Calculated properties

| Crystal | Case | Theory | Remark | Nuclear quadrupole coupling constant C_Q of ¹⁷O [MHz] | ηQ |
|---|---|---|---|---|---|
| non-crystalline Ga-Zn oxide of metal composition Ga:Zn = 1:5 | O atom (bonded to 2 Ga and 1 Zn; 3.72 Å from the defect) at an O vacancy (charge +2; the missing O was bonded to 1 Ga and 3 Zn; nearest metals Zn at 2.2 Å, Zn at 2.4 Å, Zn at 2.8 Å, Ga at 2.9 Å and Ga at 3.1 Å) | DFT (r2SCAN) | such values missed their lab check; a learned potential made the glass; includes a lasting rearrangement of the glass | 5.13 | 0.52 |